First-principles data

At the PBEsol ΔSCF on r2SCAN+rVV10 geometries level, an N atom (in a molecule with no bond to the surface; bonded to H and 2 C) of intact adsorbed pyrrole on amorphous SiO2 surface with OH at an areal density of 4.1 nm⁻² (coverage 0.69 per nm²) (remark: its lab check passed, but had no case like this; one small patch, and a learned potential made the glass; the surface is metastable, as it has a lower form) shows a N 1s core-electron binding energy (CEBE) from the adsorbate-free substrate's vacuum level on a scale anchored to one measured line of 406.10 eV.
According to DFT-PBEsol, nickel-doped HfO2 in the polar Pca2_1 phase, Ni on 3.12% of cation sites with compensating V_O on 1.56% of O sites (stress-free, one quasi-random Hf31NiO63 cell, lowest unconstrained path found for polarization reversal in 32 formula units) (remark: not checked against measurements) has a transition-state energy for polarization switching, relative to the initial polar state of 57.4 meV per formula unit.
At the harmonic transition-state theory on r2SCAN+rVV10//rev-vdW-DF2 level, the surface reaction SiH3N(C(CH3)(NCH(CH3)2))(CH(CH3)2)(ads) → iPr-amd(ads) + SiH3(ads) on the Co/Si termination of CoSi(100) (iPr-amd: N,N'-diisopropylacetamidinate) (remark: the same calculation in rev-vdW-DF2 missed its lab check on barriers; a lower path, on which other bonds change too, may exist; it probably has a faster way to split; the slab's lower magnetic state isn't used) shows a log10 of the forward rate coefficient in s⁻¹ at 200 °C of -5.6, a log10 of the forward rate coefficient in s⁻¹ at 300 °C of -2.4, a log10 of the forward rate coefficient in s⁻¹ at 400 °C of -0.2, a common logarithm of the rate constant of the back reaction in s⁻¹ per site, at 300 °C and unit coverages of -8.3 and a log10 of the reaction probability per gas-surface collision at 300 °C of 0.0.
At the PBE0-D3(BJ) level, the gas-phase reaction CH3CH(OH)CH2NCH2 → CH3CHOH + CH2NCH2 (remark: not checked against measurements) shows a reaction enthalpy ΔrH at T = 298 K of 294.2 kJ/mol and a reaction entropy change, ΔSr, at 298 K and 1 bar of 192 J/(mol K).
At the r2SCAN+rVV10 level, a threefold-coordinated Si atom with one dangling bond and three Si neighbours, near the interface between HfSiO4 and Si(001) (0.6 Å into the Si from interface 1, the upper (001) face of Si against HfSiO4, total charge 0, reaction: Si• + H2O → Si-OH + H) (remark: one path at one site in one model; the released atom ends up bonded, not free; an end point may not be fully relaxed; the path dips below its start; the path dips below its end; the reactants have a lower arrangement; the products have a lower arrangement; not checked against measurements) shows a total-energy change from initial to final state of 0.11 eV.
According to DFT-HSE06, B2 Mg0.5Hg0.5 (r2SCAN structure) has an average Fermi velocity of 17.0 ×10⁵ m/s.
According to PBE0-D3(BJ)//ωB97X-D3(BJ), the gas-phase abstraction reaction of H atoms with Ti(CH3)Cl3 to give Ti(CH3)Cl2 and HCl (remark: the same calculation in ωB97M-V missed its lab check on transition metals' reaction enthalpies) has an enthalpy change of the reaction at 298 K of -20.5 kJ/mol.
At the DFT-r2SCAN level, the metal atom (of those within 4 Å) whose 1s level changes most at an O vacancy (charge +2) in InGaZnO4 (amorphous, quench rate = 270 K/ps) (remark: such values missed their lab check, which had only other elements; a learned potential made the glass; some sites aren't minima in HSE06; some sites include a lasting rearrangement of the glass) shows a site-averaged magnitude of C_Q for ¹¹⁵In (13 sites with In in that position) of 290 MHz, a lowest absolute value of C_Q(¹¹⁵In) across 13 sites occupied by indium of 131 MHz, a ¹¹⁵In quadrupole coupling e²qQ/h (C_Q), largest magnitude among 13 sites occupied by In of 504 MHz, a site-to-site variation in the absolute ¹¹⁵In quadrupole coupling constant C_Q (1σ, 13 indium sites) of 104 MHz, an average magnitude of C_Q = e²qQ/h for ¹¹⁵In over the 4 sites with In–O coordination number 4 of 375 MHz and an average magnitude of C_Q = e²qQ/h for ¹¹⁵In over the 7 sites with In–O coordination number 5 of 272 MHz.
According to LAK on r2SCAN geometries, an O atom (neighbours Ga at 1.82 Å (which has 4 O), Ga at 1.82 Å (4 O); H at 1.94 Å; 1.94 Å from the defect) with the most spin in its sphere at interstitial H (charge 0; as H on metal; nearest metals Ga at 1.8 Å, Ga at 2.5 Å, Ga at 2.5 Å, Ga at 2.8 Å and Ga at 3.0 Å) in a-Ga2O3 (remark: a learned potential made the glass; this form is never the stable one in HSE06) has a ¹⁷O a_iso of -83.0 MHz, a smallest-magnitude principal value of the ¹⁷O hyperfine tensor of -23.0 MHz, a principal ¹⁷O HFCC (middle in magnitude) of -24.0 MHz and a principal ¹⁷O hyperfine coupling constant of largest magnitude of -201 MHz.
According to binary-encounter-Bethe (BEB) theory on Hartree-Fock orbitals with an ωB97M-V threshold, gaseous ScCl2(OiPr) (name: dichloro(isopropoxo)scandium) (remark: not checked against measurements; Hartree-Fock's electronic state may differ from DFT's) has a total electron impact ionisation cross-section at 12 eV of 0.169 Å², a total electron impact ionisation cross-section at 15 eV of 1.90 Å², a total electron impact ionisation cross-section at 20 eV of 6.12 Å², a total electron impact ionisation cross-section at 30 eV of 12.0 Å², a total electron impact ionisation cross-section at 50 eV of 17.1 Å² and a total electron impact ionisation cross-section at 70 eV of 18.2 Å².
At the PBE0-D3(BJ) level, gaseous Ir(acac)(chd) (acac: acetylacetonato, chd: 1,3-cyclohexadiene) shows a molecular dipole moment of 1.60 D, an orbital energy of the HOMO of -5.80 eV, a calculated HOMO-LUMO energy gap of 4.62 eV, a ZPVE of 627.4 kJ/mol, a standard molar entropy at 298 K of 499 J/(mol K) and a harmonic wavenumber of the most intense infrared absorption of 1628 cm⁻¹.
According to RPBE + harmonic transition-state theory on rescaled rev-vdW-DF2 geometries and vibrations, the outward H diffusion step at the Al3Sc(111) surface terminated by Al and Sc (the most weakly bound atom of an adsorbed layer of 10.3 H atoms/nm² (9 per cell), with the others left on the surface, from its most stable site up to 2.15 Å deep to that on the surface, no tunneling) (remark: not checked against measurements; the saddle leads to a state with another adatom moved) has a log₁₀ rate constant (s⁻¹) at 200 °C of 9.3, a log₁₀ rate constant (s⁻¹) at 300 °C of 10.0 and a log₁₀ rate constant (s⁻¹) at 400 °C of 10.5.
According to HSE06 on r2SCAN+rVV10 geometries, a free-standing (011) film of 8 cation layers cut from monoclinic (P21/c) HfO2 (at +3% biaxial strain, bare) (remark: not checked against measurements; the k-mesh can miss a band edge) has a VBM depth below the mean vacuum level of the two faces of 7.03 eV, an average electron affinity (EA) of the top and bottom surfaces of 1.72 eV and a calculated band gap (counting any surface states) of 5.30 eV.
At the transition-state theory on rev-vdW-DF2//r2SCAN+rVV10 level, the ligand transfer F* + Si(CH3)4 → CH3* + SiF(CH3)3, which hands CH3 to the added Hf atom (originally bonded to 6 F) on HfF4(100) with one added HfF4 unit (1.52 nm² cell) (remark: r2SCAN+rVV10 missed its lab check on barriers) shows a log10 of the first-order rate constant in s⁻¹ for reaction of the adsorbed reactant at 150 °C of -4.8, a log10 of the first-order rate constant in s⁻¹ for reaction of the adsorbed reactant at 250 °C of -1.5 and a log10 of the first-order rate constant in s⁻¹ for reaction of the adsorbed reactant at 350 °C of 0.7.
According to r2SCAN on r2SCAN+rVV10 geometries, the reaction Si-O + HCl → Si-Cl + H-O of one molecule with one Si-O bond in Si30C10O55H30 supercell representing OSG (SiCOH) with 1 terminal methyl per 3 Si (at one 1.62 Å bond picked as typical, with the attacked Si bonded to 4 O, and the leaving O to 2 Si at an angle of 132° to the bond) (remark: the same calculation in r2SCAN+rVV10 missed its lab check on reaction energies; the glass is a bond-switching model) has an overall reaction energy from the free gas molecule and guest-free glass to the product (negative if downhill) of 0.85 eV.
According to rev-vdW-DF2, Nb on Re(0001) in pseudomorphic registry (remark: the same calculation in r2SCAN+rVV10 missed its lab check on wetting; the program warned about an electronic state) has a binding energy per atom of the first monolayer relative to free atoms (positive = bound) of 7.29 eV.
According to RPBE//r2SCAN+rVV10, the etch step *RuO3 + *Cl → RuO3Cl(g) (the Ru is an adatom, and takes Cl from the terrace) on Ru(0001) with 4.0 Cl per nm² on its terrace (1.01 nm² cell) (remark: not checked against measurements; the open-shell product is less sure; the product is barely a minimum) has a desorption energy of the product molecule of 3.11 eV.
At the HISS level, V_OH defect (one H inside an O vacancy) in a-In-Sn-Zn-O with In:Sn:Zn = 3:1:2 (remark: a learned potential made the glass; not checked against measurements; some of its traps are shallow in r2SCAN, and may ionise in a larger cell) shows a transition energy E(+1/-1), standard deviation over sites of 0.37 eV and a site-to-site variation (standard deviation) of the +1/-1 level, after any energetically favourable hop at each charge of 0.37 eV.
According to PBE0-D3(BJ)//ωB97X-D3(BJ), the gas-phase dissociative electron attachment e⁻ + CrF → Cr + F⁻ (remark: not checked against measurements) has a thermochemical reaction threshold ΔE(0 K) of 1.54 eV.
According to transition-state theory on r2SCAN+rVV10, the reaction OH* + EtOH → OEt* + H2O (EtOH = ethanol) on a-Al2O3 slab with 7.2 surface OH per nm² (1.11 nm² cell, gas at 10 Pa) (remark: not checked against measurements; one patch of a glass that a learned potential made; the slab has a lower form) has an Arrhenius activation energy of the gaseous product's desorption step, 250 °C of 0.39 eV, a log10(ν_des / s⁻¹) of the gaseous product at 250 °C of 16.3 and a log10(k_des/s⁻¹) of the gaseous product at 250 °C of 12.6.
According to rev-vdW-DF2, one F atom filling a monovacancy 4.5 Å beneath the Ti(0001) surface (F relaxes off the site) (remark: magnetic, but relaxed without spin) has a height h of F above the top atoms of the bare surface of -3.43 angstrom, an off-centre displacement of the fluorine atom of 1.86 angstrom, a distance between F and the closest Ti atom of 2.14 angstrom, a Bader charge on F of -0.88 e and a maximal displacement magnitude among host atoms of 0.24 angstrom.
According to DFT (LDA), anatase TiO2 with 4 F for O and 1 Ti vacancy in 8 formula units (lowest arrangement found, stress-free, space group P2) (remark: not checked against measurements) has a calculated band gap of 2.10 eV.
According to harmonic transition-state theory on RPBE//rev-vdW-DF2, the reaction CH2CHCCH* + O* → CHCHCCH* + OH* on Mo(110) has a common logarithm of the rate constant of the forward reaction in s⁻¹ per site, at 200 °C and unit coverages of -1.9, a common logarithm of the rate constant of the forward reaction in s⁻¹ per site, at 300 °C and unit coverages of 0.7, a common logarithm of the rate constant of the forward reaction in s⁻¹ per site, at 400 °C and unit coverages of 2.5 and a common logarithm of the rate constant of the back reaction in s⁻¹ per site, at 300 °C and unit coverages of 7.6.
At the PBEsol + dilute-defect thermodynamics level, antisite Al on the Ta sublattice in Al3Ta (space group I4/mmm) (D022 structure) (remark: not checked against measurements) shows an effective defect formation energy in the stoichiometric compound at low temperature of 2.18 eV.